| Formula | Symmetry | Case | Theory | Remark | Electron work function [eV] |
|---|---|---|---|---|---|
| Ni2InSb | Pmn21 | (100) surface, 5.7 Å film | PBE | - | 4.49 |
| RuAg (112̄0) surface | P6̄m2, no. 187 | 8.1 Å film | PBE | - | 4.32 |
| HfSeTe | P3m1, no. 156 | 2D slab, 2 layers | optB88-vdW | doubtful | 4.92 |
| Au3Li | Pm-3m | (111) surface, 4.6 Å film | PW91 | - | 4.81 |